dissociation of adsorbed CH₃OH into adsorbed CH₂OH and H on O-precovered Ru(101̄5) (8.9 O atoms per nm²), slab area 1.35 × 10⁻¹⁴ cm² per cell by optB88-vdW//rev-vdW-DF2 (remark: the same calculation in rev-vdW-DF2 missed its lab check on clean surfaces' barriers; the layer rearranges into a higher form than its reference, and a lower one may exist; the search may have missed a lower arrangement of the layer; any barrier to entering the layer is left out) → ETS relative to the gas-phase reactant -0.18 eV
dissociation of adsorbed N₂H₄ into adsorbed NH₂NH and H on Br-precovered Mo(321) (6.3 Br atoms per nm²), slab area 1.11 × 10⁻¹⁴ cm² per cell by rev-vdW-DF2 (remark: this method missed its lab check on clean surfaces' barriers; the barrier may be too high, as the path starts above the reactants' lowest state; any barrier to entering the layer is left out) → ETS relative to the gas-phase reactant -0.84 eV
reaction Rh(C2H4)2(Cp)* → Rh(C2H4)(Cp)* + C2H4* on Rh(100) by RPBE//rev-vdW-DF2 (remark: an earlier saddle may be higher) → ETS relative to the gas-phase reactant -0.51 eV
Ir(CH₂CHCH₂)(CO)₃* → Ir(CH₂CHCH₂)(CO)₂* + CO* on Ir(211) with 7.7 CO/nm² preadsorbed, slab area 1.82 × 10⁻¹⁴ cm² per cell by optB88-vdW//rev-vdW-DF2 (remark: the same calculation in rev-vdW-DF2 missed its lab check on clean surfaces' barriers) → ETS relative to the gas-phase reactant -2.47 eV